Relaxed structures from a DFT study of the reaction O-H* + Ta(NtBu)(NEt2)3 → O-Ta(NtBu)(NEt2)2* + HNEt2 (first ligand exchange) on hydroxylated monoclinic HfO2(001), with 7.6 bridging OH per nm²

They can include metastable forms and reference structures, such as a clean host or a free molecule. Learned potentials proposed many of the starting structures, and made any amorphous part.

A slab (C12H44Hf32N3O72Ta), relaxed in r2SCAN+rVV10 with the first 36 atoms held:
164
Lattice="10.179 0 0 0 10.3684 0 0 0 32.5" pbc="T T F"
H 3.292 1.962 6
H 8.381 1.962 6.001
H 3.289 7.146 6
H 8.379 7.145 6
O 3.831 1.323 6.473
O 8.92 1.323 6.473
O 3.829 6.508 6.472
O 8.919 6.507 6.472
H 0.565 0.193 6.641
H 5.654 0.192 6.641
H 0.564 5.377 6.64
H 5.653 5.374 6.643
O 4.339 3.886 6.775
O 9.429 3.885 6.775
O 4.34 9.069 6.774
O 9.429 9.069 6.774
O 1.188 0.791 7.1
O 6.277 0.791 7.099
O 1.187 5.975 7.099
O 6.276 5.973 7.1
Hf 2.993 4.966 7.691
Hf 8.083 4.966 7.691
Hf 2.994 10.15 7.691
Hf 8.083 10.15 7.691
Hf 5.069 2.405 7.925
Hf 10.159 2.406 7.925
Hf 5.069 7.59 7.924
Hf 10.158 7.59 7.924
O 1.733 3.438 8.218
O 6.823 3.437 8.218
O 1.733 8.621 8.218
O 6.823 8.621 8.218
O 3.591 1.225 9.029
O 8.681 1.225 9.029
O 3.591 6.409 9.028
O 8.681 6.409 9.028
O 4.039 3.888 9.309
O 9.12 3.888 9.319
O 4.034 9.071 9.306
O 9.125 9.071 9.306
O 0.813 1.647 9.837
O 5.9 1.65 9.834
O 0.808 6.831 9.841
O 5.906 6.83 9.839
Hf 2.465 2.773 10.198
Hf 7.545 2.779 10.208
Hf 2.464 7.952 10.195
Hf 7.558 7.955 10.203
Hf 4.695 0.217 10.648
Hf 9.788 0.217 10.651
Hf 4.717 5.395 10.66
Hf 9.785 5.4 10.661
O 1.302 4.268 10.931
O 1.298 9.447 10.932
O 6.39 9.45 10.927
O 6.402 4.267 10.963
O 3.125 1.325 11.593
O 8.215 1.331 11.596
O 3.137 6.507 11.593
O 8.211 6.507 11.624
O 3.629 3.834 11.863
O 8.715 3.844 11.9
O 3.615 9.021 11.86
O 8.711 9.009 11.859
O 0.341 0.886 12.539
O 5.453 0.904 12.518
O 0.354 6.068 12.543
O 5.454 6.077 12.552
Hf 2.054 4.937 12.806
Hf 2.039 10.124 12.806
Hf 7.158 10.149 12.786
Hf 7.171 4.96 12.872
Hf 4.267 7.575 13.249
Hf 4.294 2.397 13.257
Hf 9.374 2.409 13.287
Hf 9.363 7.559 13.287
O 0.897 3.452 13.58
O 5.983 3.483 13.609
O 0.852 8.67 13.606
O 5.93 8.712 13.592
O 2.717 1.27 14.155
O 7.798 1.284 14.173
O 2.695 6.459 14.151
O 7.777 6.48 14.249
O 3.186 3.943 14.413
O 3.158 9.123 14.419
O 8.257 9.155 14.388
O 8.307 3.978 14.508
O 4.969 6.966 15.246
O 10.088 1.739 15.274
O 4.992 1.752 15.255
O 10.058 6.958 15.277
Hf 1.692 2.723 15.498
Hf 6.778 2.745 15.51
Hf 1.662 7.937 15.531
Hf 6.733 7.998 15.455
Hf 3.747 0.198 15.767
Hf 8.834 0.179 15.788
Hf 3.732 5.404 15.761
Hf 8.88 5.425 16.013
O 0.531 4.369 16.209
O 5.544 4.386 16.265
O 0.51 9.6 16.306
O 5.574 9.612 16.328
O 7.453 1.238 16.711
O 2.39 1.256 16.71
H 1.096 4.99 16.716
O 2.369 6.459 16.685
H 1.135 10.251 16.697
H 6.217 10.278 16.672
H 6.141 4.978 16.757
O 7.327 6.547 16.803
O 8.055 8.908 16.89
O 2.931 3.813 16.964
O 7.893 3.811 17.009
O 2.952 9.003 16.978
H 3.516 3.157 17.352
H 3.53 8.346 17.375
H 8.341 3.188 17.584
H 4.913 6.711 17.843
N 9.465 6.055 18.224
H 10.166 3.325 18.337
Ta 8.359 7.604 18.362
H 9.43 0.59 18.631
H 1.874 5.007 18.598
H 4.188 5.363 18.771
C 4.723 6.312 18.846
H 1.231 8.24 18.849
H 6.649 5.385 19.037
H 7.873 10.239 18.967
H 1.153 9.962 19.086
C 9.766 3.747 19.261
N 9.506 8.963 19.29
C 8.901 10.291 19.34
H 8.701 3.527 19.358
C 10.026 5.257 19.358
H 4.061 7.015 19.356
C 1.365 5.439 19.455
H 1.636 6.489 19.511
C 0.78 9.006 19.48
C 6.059 6.148 19.555
N 6.82 7.398 19.602
H 0.094 3.251 20.092
H 1.733 4.937 20.355
H 6.64 9.336 20.373
H 5.896 5.771 20.575
C 6.354 8.316 20.638
C 8.899 0.592 20.712
H 8.268 1.482 20.688
H 8.339 5.453 20.728
C 9.4 5.702 20.69
H 5.257 8.312 20.655
H 9.503 6.777 20.837
C 1.279 8.829 20.912
H 2.371 8.901 20.92
H 9.9 0.905 21.006
H 1.012 7.851 21.314
H 9.896 5.199 21.525
H 8.514 10.281 21.474
H 0.889 9.588 21.588
C 6.888 7.988 22.028
H 7.976 8.061 22.047
H 6.612 6.978 22.335
H 6.481 8.684 22.766

A slab (C12H44Hf32N3O72Ta), relaxed in r2SCAN+rVV10 with the first 36 atoms held:
164
Lattice="10.179 0 0 0 10.3684 0 0 0 32.5" pbc="T T F"
H 3.292 1.962 6
H 8.381 1.962 6.001
H 3.289 7.146 6
H 8.379 7.145 6
O 3.831 1.323 6.473
O 8.92 1.323 6.473
O 3.829 6.508 6.472
O 8.919 6.507 6.472
H 0.565 0.193 6.641
H 5.654 0.192 6.641
H 0.564 5.377 6.64
H 5.653 5.374 6.643
O 4.339 3.886 6.775
O 9.429 3.885 6.775
O 4.34 9.069 6.774
O 9.429 9.069 6.774
O 1.188 0.791 7.1
O 6.277 0.791 7.099
O 1.187 5.975 7.099
O 6.276 5.973 7.1
Hf 2.993 4.966 7.691
Hf 8.083 4.966 7.691
Hf 2.994 10.15 7.691
Hf 8.083 10.15 7.691
Hf 5.069 2.405 7.925
Hf 10.159 2.406 7.925
Hf 5.069 7.59 7.924
Hf 10.158 7.59 7.924
O 1.733 3.438 8.218
O 6.823 3.437 8.218
O 1.733 8.621 8.218
O 6.823 8.621 8.218
O 3.591 1.225 9.029
O 8.681 1.225 9.029
O 3.591 6.409 9.028
O 8.681 6.409 9.028
O 4.035 3.888 9.313
O 9.122 3.887 9.315
O 4.034 9.071 9.31
O 9.124 9.072 9.307
O 0.815 1.646 9.834
O 5.904 1.643 9.832
O 0.813 6.828 9.837
O 5.907 6.825 9.833
Hf 2.462 2.773 10.202
Hf 7.55 2.773 10.204
Hf 2.463 7.955 10.201
Hf 7.555 7.955 10.2
Hf 4.697 0.218 10.653
Hf 9.789 0.217 10.651
Hf 4.703 5.402 10.656
Hf 9.79 5.4 10.659
O 1.299 4.261 10.944
O 1.302 9.449 10.938
O 6.383 9.44 10.941
O 6.389 4.259 10.954
O 3.127 1.328 11.598
O 8.218 1.327 11.593
O 3.133 6.512 11.595
O 8.214 6.51 11.615
O 3.622 3.84 11.879
O 8.71 3.84 11.887
O 3.623 9.024 11.874
O 8.712 9.018 11.857
O 0.355 0.899 12.535
O 5.452 0.908 12.525
O 0.362 6.08 12.531
O 5.457 6.093 12.535
Hf 2.06 4.949 12.82
Hf 7.145 4.947 12.833
Hf 2.051 10.13 12.815
Hf 7.151 10.141 12.802
Hf 4.281 2.394 13.272
Hf 9.384 2.403 13.281
Hf 4.289 7.585 13.271
Hf 9.371 7.576 13.27
O 0.872 3.501 13.619
O 5.95 3.503 13.619
O 0.86 8.674 13.6
O 5.947 8.708 13.631
O 2.699 1.28 14.169
O 7.8 1.285 14.165
O 2.723 6.465 14.161
O 7.776 6.467 14.224
O 3.177 3.948 14.45
O 3.162 9.128 14.432
O 8.273 9.14 14.395
O 8.269 3.967 14.46
O 10.079 6.932 15.239
O 4.993 1.747 15.253
O 10.077 1.773 15.276
O 5.008 6.939 15.272
Hf 6.765 2.75 15.523
Hf 1.667 2.764 15.546
Hf 1.662 7.94 15.528
Hf 6.776 7.974 15.518
Hf 3.732 0.212 15.784
Hf 8.82 0.199 15.789
Hf 3.746 5.404 15.796
Hf 8.833 5.419 15.836
O 0.468 4.408 16.315
O 5.568 4.37 16.319
O 0.492 9.592 16.291
O 5.543 9.584 16.339
O 2.4 1.301 16.722
O 7.443 1.278 16.699
H 1.088 5.045 16.736
O 2.341 6.445 16.677
H 6.183 10.222 16.724
O 7.534 6.544 16.849
H 1.096 10.204 16.759
H 6.157 4.917 16.867
O 8.008 8.999 16.876
O 7.978 3.837 17.01
O 2.903 3.853 17.013
O 2.91 9.016 16.986
H 3.445 3.174 17.425
H 8.511 3.189 17.479
H 3.467 8.396 17.463
H 4.894 6.763 17.79
H 9.563 1.374 18.106
Ta 8.278 8.119 18.647
H 9.022 5.057 18.661
H 4.223 5.353 18.681
C 4.719 6.323 18.78
H 1.77 6.961 18.814
H 6.721 5.552 18.939
H 1.019 8.536 18.923
H 0.743 0.639 18.984
N 9.873 6.94 18.998
C 10.013 1.232 19.096
H 7.242 1.398 19.11
H 0.543 5.026 19.103
C 9.763 5.517 19.323
H 4.025 6.982 19.306
C 0.994 7.527 19.34
H 0.116 2.222 19.468
C 6.055 6.214 19.5
N 8.708 9.6 19.539
N 6.689 7.518 19.688
C 9.007 0.546 20.033
C 7.718 1.38 20.092
H 7.935 2.408 20.399
H 5.904 5.737 20.478
H 6.228 9.311 20.651
H 7.023 0.955 20.818
C 9.327 5.195 20.754
C 1.336 7.598 20.826
C 6.117 8.243 20.829
H 9.227 4.112 20.876
H 5.038 8.041 20.887
H 8.359 5.653 20.963
H 2.191 8.266 20.973
H 1.612 6.624 21.231
C 9.626 0.458 21.434
H 0.496 7.992 21.401
H 0.397 10.292 21.4
H 10.033 5.552 21.5
H 9.803 1.458 21.838
H 7.843 8.095 22.106
H 8.953 10.294 22.109
C 6.775 7.874 22.152
H 6.656 6.812 22.379
H 6.334 8.441 22.975

A slab (C12H44Hf32N3O72Ta), relaxed in r2SCAN+rVV10 with the first 36 atoms held:
164
Lattice="10.179 0 0 0 10.3684 0 0 0 32.5" pbc="T T F"
H 3.292 1.962 6
H 8.381 1.962 6.001
H 3.289 7.146 6
H 8.379 7.145 6
O 3.831 1.323 6.473
O 8.92 1.324 6.473
O 3.829 6.508 6.472
O 8.919 6.507 6.472
H 0.565 0.193 6.641
H 5.654 0.192 6.641
H 0.564 5.377 6.64
H 5.653 5.374 6.643
O 4.339 3.886 6.775
O 9.429 3.885 6.775
O 4.34 9.07 6.774
O 9.429 9.07 6.774
O 1.188 0.791 7.1
O 6.277 0.791 7.099
O 1.187 5.975 7.099
O 6.276 5.973 7.1
Hf 2.993 4.966 7.691
Hf 8.083 4.966 7.691
Hf 2.994 10.15 7.691
Hf 8.083 10.15 7.691
Hf 5.069 2.406 7.925
Hf 10.158 2.406 7.924
Hf 5.069 7.59 7.924
Hf 10.158 7.59 7.924
O 1.733 3.438 8.218
O 6.823 3.437 8.218
O 1.733 8.621 8.218
O 6.823 8.621 8.218
O 3.591 1.225 9.029
O 8.681 1.225 9.029
O 3.592 6.409 9.028
O 8.681 6.409 9.028
O 4.033 3.887 9.319
O 9.125 3.888 9.317
O 4.035 9.069 9.307
O 9.123 9.071 9.307
O 5.907 1.64 9.83
O 0.812 1.651 9.835
O 0.812 6.832 9.843
O 5.906 6.822 9.832
Hf 2.454 2.782 10.21
Hf 7.553 2.77 10.202
Hf 2.467 7.955 10.202
Hf 7.553 7.95 10.196
Hf 4.696 0.219 10.649
Hf 9.787 0.218 10.647
Hf 4.699 5.402 10.657
Hf 9.803 5.397 10.668
O 6.389 4.258 10.95
O 1.302 9.448 10.934
O 6.377 9.431 10.945
O 1.311 4.272 10.96
O 3.128 1.332 11.593
O 8.22 1.326 11.585
O 3.134 6.506 11.599
O 8.22 6.512 11.605
O 3.625 3.85 11.901
O 8.713 3.84 11.886
O 3.621 9.011 11.87
O 8.707 9.025 11.86
O 0.363 0.901 12.523
O 5.445 0.905 12.521
O 5.458 6.088 12.537
O 0.354 6.073 12.561
Hf 7.142 4.945 12.817
Hf 2.057 10.13 12.807
Hf 7.129 10.124 12.809
Hf 2.085 4.971 12.873
Hf 4.276 2.403 13.269
Hf 9.391 2.396 13.263
Hf 4.263 7.561 13.283
Hf 9.369 7.595 13.255
O 0.896 3.493 13.61
O 5.966 3.488 13.608
O 0.849 8.692 13.603
O 5.933 8.681 13.653
O 7.819 1.261 14.132
O 2.707 1.291 14.157
O 2.695 6.509 14.169
O 7.785 6.463 14.19
O 3.169 9.14 14.413
O 8.247 9.115 14.412
O 8.274 3.94 14.464
O 3.22 3.985 14.523
O 5.022 1.69 15.214
O 10.09 1.767 15.251
O 4.991 6.915 15.317
O 10.039 6.979 15.272
Hf 1.688 2.771 15.523
Hf 6.72 2.758 15.508
Hf 1.685 7.913 15.516
Hf 6.748 7.92 15.521
Hf 8.841 0.217 15.74
Hf 3.731 0.205 15.769
Hf 8.859 5.411 15.754
Hf 3.86 5.348 16.068
O 0.483 4.435 16.264
O 5.568 9.546 16.33
O 0.463 9.58 16.311
O 5.643 4.247 16.379
H 1.126 5.12 16.594
O 2.357 1.248 16.685
O 7.531 1.323 16.688
O 2.273 6.405 16.687
H 1.094 10.216 16.715
O 7.418 6.37 16.777
H 6.184 10.147 16.789
O 2.907 9.007 16.941
O 8.006 9.002 16.949
O 2.861 3.74 17.052
O 8.097 3.881 17.084
H 8.668 8.42 17.336
H 3.532 8.404 17.351
H 3.348 3.037 17.493
H 8.6 3.163 17.482
H 5.223 1.297 17.955
H 9.776 6.803 18.125
H 5.253 7.701 18.107
Ta 6.533 4.805 18.262
N 4.612 5.733 18.479
H 3.569 7.528 18.648
H 1.798 5.424 18.767
C 4.593 7.173 18.805
H 7.625 1.011 18.894
H 7.509 7.664 18.884
C 4.908 1.295 19.002
H 3.928 1.771 19.08
C 9.608 7.238 19.118
H 9.92 8.287 19.085
N 6.214 3.319 19.191
H 4.801 0.26 19.336
H 3.778 3.972 19.251
C 3.791 5.024 19.508
N 7.688 5.717 19.637
C 8.156 7.101 19.556
C 2.362 5.501 19.692
C 5.966 2.052 19.823
H 0.101 6.72 19.798
C 7.254 1.22 19.896
H 2.302 6.533 20.042
C 4.967 7.566 20.233
H 5.147 8.642 20.276
H 7.062 0.27 20.404
H 1.885 4.873 20.45
H 8.019 1.757 20.46
H 4.317 5.087 20.468
H 8.052 7.579 20.54
H 5.867 7.054 20.562
H 8.147 3.998 20.725
C 8.168 5.077 20.87
H 4.168 7.337 20.939
H 9.217 5.354 21.041
C 5.436 2.267 21.247
H 4.529 2.872 21.241
H 5.208 1.304 21.712
H 6.185 2.773 21.858
H 6.31 5.127 21.971
C 7.35 5.431 22.106
H 7.368 6.501 22.321
H 7.748 4.914 22.983

A slab (C12H44Hf32N3O72Ta), relaxed in r2SCAN+rVV10 with the first 36 atoms held:
164
Lattice="10.179 0 0 0 10.3684 0 0 0 32.5" pbc="T T F"
H 3.292 1.962 6
H 8.381 1.962 6.001
H 3.289 7.146 6
H 8.379 7.145 6
O 3.831 1.323 6.473
O 8.92 1.323 6.473
O 3.829 6.508 6.472
O 8.919 6.507 6.472
H 0.565 0.193 6.641
H 5.654 0.192 6.641
H 0.564 5.377 6.64
H 5.653 5.374 6.643
O 4.339 3.886 6.775
O 9.429 3.885 6.775
O 4.34 9.069 6.774
O 9.429 9.069 6.774
O 1.188 0.791 7.1
O 6.277 0.791 7.099
O 1.187 5.975 7.099
O 6.276 5.973 7.1
Hf 2.993 4.966 7.691
Hf 8.083 4.966 7.691
Hf 2.994 10.15 7.691
Hf 8.083 10.15 7.691
Hf 5.069 2.405 7.925
Hf 10.159 2.406 7.925
Hf 5.069 7.59 7.924
Hf 10.158 7.59 7.924
O 1.733 3.438 8.218
O 6.823 3.437 8.218
O 1.733 8.621 8.218
O 6.823 8.621 8.218
O 3.591 1.225 9.029
O 8.681 1.225 9.029
O 3.591 6.409 9.028
O 8.681 6.409 9.028
O 4.034 3.882 9.309
O 9.122 3.889 9.317
O 4.038 9.072 9.307
O 9.12 9.071 9.327
O 0.812 1.646 9.837
O 5.906 1.646 9.829
O 0.813 6.83 9.834
O 5.906 6.828 9.828
Hf 2.464 2.77 10.204
Hf 7.554 2.77 10.204
Hf 2.458 7.963 10.194
Hf 7.546 7.959 10.209
Hf 4.709 0.217 10.649
Hf 4.707 5.393 10.646
Hf 9.79 0.222 10.664
Hf 9.784 5.41 10.657
O 1.296 4.264 10.939
O 6.392 4.25 10.945
O 1.297 9.451 10.941
O 6.411 9.466 10.939
O 3.143 1.326 11.59
O 8.217 1.333 11.616
O 3.128 6.51 11.589
O 8.222 6.526 11.601
O 3.623 3.84 11.878
O 8.714 3.844 11.894
O 3.617 9.022 11.856
O 8.716 9.041 11.932
O 0.368 0.909 12.533
O 5.47 0.91 12.527
O 0.355 6.09 12.536
O 5.462 6.083 12.497
Hf 2.038 4.929 12.816
Hf 7.155 4.947 12.829
Hf 2.066 10.144 12.819
Hf 7.155 10.147 12.842
Hf 4.246 7.543 13.212
Hf 4.307 2.399 13.274
Hf 9.377 2.4 13.289
Hf 9.381 7.586 13.299
O 5.942 8.66 13.531
O 0.876 3.479 13.607
O 0.873 8.694 13.612
O 5.953 3.543 13.652
O 2.752 1.27 14.158
O 7.808 1.276 14.21
O 2.687 6.444 14.157
O 7.812 6.431 14.176
O 3.174 3.923 14.445
O 3.207 9.106 14.423
O 8.286 3.944 14.496
O 8.229 9.123 14.575
O 5.059 1.755 15.242
O 5.002 6.828 15.159
O 10.123 1.732 15.253
O 10.126 6.96 15.26
Hf 1.71 2.716 15.532
Hf 1.706 7.972 15.524
Hf 6.575 8.03 15.458
Hf 6.788 2.792 15.57
Hf 3.88 0.156 15.787
Hf 3.718 5.372 15.785
Hf 8.82 5.503 15.81
Hf 8.852 0.266 15.858
O 0.449 4.408 16.258
O 5.572 9.485 16.265
O 0.548 9.631 16.262
O 5.511 4.355 16.406
O 2.498 1.279 16.694
O 2.434 6.5 16.718
H 1.177 10.25 16.694
O 7.65 1.476 16.792
H 1.061 4.979 16.759
O 7.666 6.868 16.753
O 2.862 3.85 17.023
O 2.919 9.035 17.01
O 7.919 4.08 17.086
H 6.09 4.769 17.064
H 8.237 8.192 17.253
H 3.409 3.173 17.432
H 3.476 8.365 17.415
O 8.322 9.2 17.45
H 8.447 3.41 17.536
H 0.54 2.161 18.047
H 0.147 6.401 18.58
H 0.725 8.059 18.559
H 5.112 9.41 18.603
H 2.101 0.372 19.006
C 0.409 2.559 19.054
H 9.596 3.008 19.127
H 1.167 3.33 19.215
C 0.424 7.245 19.235
H 2.438 6.555 19.397
Ta 8.639 9.409 19.42
H 4.132 8.234 19.512
C 4.837 9.063 19.601
N 9.685 0.448 19.731
H 7.806 5.535 19.698
H 6.561 7.803 19.779
C 1.899 0.766 20.003
N 9.432 7.688 19.988
C 0.513 1.413 20.061
H 9.389 4.879 20.108
C 1.628 6.839 20.07
H 4.319 9.87 20.118
H 2.678 1.496 20.246
C 6.083 8.62 20.347
C 8.536 5.43 20.505
N 7.065 9.693 20.53
H 1.406 5.979 20.706
H 1.957 7.664 20.706
H 1.95 10.316 20.725
C 8.962 6.792 21.035
H 7.248 1.257 21.244
H 8.098 4.828 21.303
H 5.827 8.181 21.321
H 5.64 0.57 21.439
C 6.711 0.345 21.507
C 0.245 1.946 21.474
H 9.429 2.392 21.529
H 8.12 7.277 21.536
H 0.982 2.708 21.742
H 9.736 6.664 21.804
H 0.303 1.134 22.201
C 7.067 10.294 22.928
H 8.144 10.14 23.012
H 6.566 9.364 23.207
H 6.767 0.692 23.646
